{"compound": "low-density amorphous InGaZnO₄ (5.53 g/cm³)", "system": "Zn atom (bonded to 4 O at 1.88 to 2.20 Å), defect-free, melt-quenched sample 2", "method": "r2SCAN with semicore states", "remark": "such values missed their lab check; a learned potential made the glass", "C_Q(⁶⁷Zn) [MHz]": 29.4}